Simulation summary

| compound | space group | functional | E_form [eV atom⁻¹] |
|---|---|---|---|
| Al2EuS4 | Fddd, No. 70 | DFT (r2SCAN) | -1.67 |